Calculations on FrV(SO₄)₂ (P3̄) with r2SCAN+U yield an electron band mass of 6.20 m_0.

Calculations on ordered Rb₀.₅Na₀.₅BiO₂ (C2) with r2SCAN yield an electron band mass of 0.66 m_0.